Calculated properties

* Nb2RuSi2 (100) surface in P4/mbm, 12.1 Å slab: DFT (PBEsol) surface energy 2.89 J/m²
* Rb2MgCl2I2 (100) surface in I4/mmm, 5.1 Å slab: hybrid DFT (HSE06) surface energy 0.15 J/m²
* Sr3InAlSi2 (010) surface in Imm2, 4.8 Å slab: hybrid DFT (HSE06) (remark: doubtful: it includes the strain energy of another functional's geometry) surface energy 0.73 J/m²
* Sc4N2Se3 in C2/m, (010) surface, 7.3 Å film: SCAN+rVV10 (remark: doubtful: it includes the strain energy of another functional's geometry) surface energy 1.25 J/m²
* Ti2CoNiSi2 in Pmc21, (010) surface, 20.7 Å film: r2SCAN+rVV10 surface energy 3.03 J/m²
* Pb2CdS3 (001) surface in Cmcm, 8.7 Å slab: r2SCAN+SOC (remark: doubtful: it includes the strain energy of another functional's geometry) surface energy 0.26 J/m²
* Y3Rh2Sn (101) surface in P4/mmm, 9.7 Å slab: vdW-DF-cx (remark: doubtful: it includes the strain energy of another functional's geometry) surface energy 1.60 J/m²
* Rh5Cu (010) surface in C2/m, 5.6 Å slab: WC (remark: doubtful: it includes the strain energy of another functional's geometry) surface energy 2.72 J/m²
* HfAuAg (100) surface in P4/nmm, 6.9 Å slab: DFT (PBEsol) surface energy 1.78 J/m²
* MgLaPdSi2 (100) surface in I-4m2, 6.3 Å slab: hybrid DFT (HSE06) (remark: doubtful: it includes the strain energy of another functional's geometry) surface energy 1.51 J/m²
* TiPdZn2 (110) surface in F-43m, 8.6 Å slab: r2SCAN+SOC surface energy 1.65 J/m²
* Ba2ThAg2Se5 in C2/m, (100) surface, 6.3 Å film: DFT (r2SCAN) surface energy 0.56 J/m²